DFT results

Formula, Space group, Case, Functional, Remark, Result
Ag1 Ti2 Zr3, "P4/mmm, no. 123", "(110) slab, 10.8 Å film", r²SCAN, -, work function Φ 3.86 eV
Ba3 Ni1 O9 Ru2, "P-3m1, no. 164", "Re at the Ru position, 1 in 4", HSE, not the ground state; doubtful, calculated widest DOS gap near the Fermi level EF 0.815 eV; calculated highest occupied to lowest unoccupied eigenvalue gap 0.000 eV; total spin moment per cell 11 μ_B; maximum spin magnetic moment on a single atom 1.958 μ_B
YB6 (yttrium hexaboride), "Pm-3m, no. 221", "Re at the Y position, 1 in 8", GGA-PBEsol, -, substitutional energy 6.18 eV
C4 Hf3 W1, "C2/m, no. 12", -, r²SCAN, -, average volume per atom 11.8 Å³ per atom
δ-hafnium(III) nitride, -, "Li at the Hf position, 12.5% Li", r²SCAN, -, a-axis lattice constant 4.488 Å; average of the 6 shortest interatomic distances from the doping site 2.277 Å; relative change in mean atomic volume -1.568 %
L10 MnPd, "P4/mmm, no. 123", -, PBEsol+DMFT, -, largest local d moment surviving at long times in the paramagnet 3.972 μ_B; largest instantaneous d-electron local moment 4.054 μ_B
Au1 Lu1 Si1, "P-6m2, no. 187", "(11-20) slab, 8.5 Å film", HSE, -, calculated band-gap energy 0.00 eV
Ca4SiGeO8, Cmmm, -, PBE0, -, calculated band-gap energy 6.62 eV
Al3 As1 P2, "Cc, no. 9", -, MACE-MPA-0 (machine-learned potential), -, bulk modulus K 94 GPa
At1 Ca1 F1, -, "Sb at the Ca position in a sheet, 1 in 8", HISS, -, calculated widest DOS gap near the Fermi level EF 1.514 eV; calculated highest occupied to lowest unoccupied eigenvalue gap 1.514 eV; total spin moment per cell 1 μ_B; maximum spin magnetic moment on a single atom 0.570 μ_B
Ba1 O8 Rh4, "R-3m, no. 166", "Se at the O position (site 1 of 2), 1 in 16", MS-PBEl, doubtful: it includes the strain energy of another functional's geometry, substitutional energy 1.25 eV
TiMo3Te8, Pmm2, "neutral Mo-on-Te antisite (site 4 of 4), 24-atom cell", HISS, -, DOS near EF (about ±0.4 eV) 0.272 states/eV per atom
Mg2Hg4S2TeSe3, Cm, -, MACE-MPA-0 (machine-learned potential), -, Hill shear modulus 12.82 GPa; isotropic Young's modulus in the Voigt–Reuss–Hill (VRH) scheme 34.66 GPa; Γ-point frequency of the computational cell's topmost phonon branch 262.0 cm⁻¹; formation energy referenced to the P3m1 phases of MgHg2STe2 and MgHg2SSe2 -2.100 meV per atom; VRH Poisson's ratio 0.351; polycrystalline P-wave velocity 3.045 km/s
barite (barium sulphate), -, "Pb at the Ba position, 1 in 8", DD-r2SCANH, -, calculated widest DOS gap near the Fermi level EF 8.949 eV; calculated highest occupied to lowest unoccupied eigenvalue gap 8.949 eV
GeSe, R-3m, "sheet, 1 layer", rVV10, -, ΔHf -0.05 eV/atom
Hf1 Sc3, "Pmmn, no. 59", -, HSE, -, calculated band-gap energy 0.00 eV
HfTa, Pm-3m, -, r²SCAN, doubtful, "mixing enthalpy (reference states: Ta and Hf, both in space group Im-3m) 122.4 meV per atom"
WC-type tantalum(III) nitride, -, -, r²SCAN, -, elastic stiffness coefficient c33 864.1 GPa; elastic stiffness coefficient c44 250.9 GPa; VRH Poisson's ratio 0.210; polycrystalline P-wave velocity 6.856 km/s; transverse sound velocity vt of the polycrystalline aggregate 4.152 km/s; elastic Debye temperature θD 618.7 K
Zn5In2Se8, I-4m2, -, HSE, -, calculated band-gap energy 1.91 eV
BaLa4FeCu4O13, P4/m, "neutral La vacancy, 46-atom cell", r2SCAN+rVV10, -, DOS near EF (about ±0.4 eV) 0.166 states/eV per atom; spin polarisation of the electronic states near the Fermi level 10.49 %; total spin moment per cell 9.319 μ_B; maximum spin magnetic moment on a single atom 3.468 μ_B
In2 Pt3, "P63/mmc, no. 194", "Lu at the In position (site 1 of 3), 1 in 16", GGA-PBEsol, -, DOS near EF (about ±0.4 eV) 0.217 states/eV per atom
Au5 Cu3, "P4/mmm, no. 123", -, GGA-PBEsol, -, DOS near EF (about ±0.4 eV) 0.301 states/eV per atom
Al1 Bi1 S2, "R-3m, no. 166", "(11-20) slab, 7.0 Å film", rev-vdW-DF2, -, ionization potential 4.76 eV
Zr2AuAg, I4/mmm, "(100) surface, 4.2 Å film", r2SCAN+SOC, -, work function Φ 3.63 eV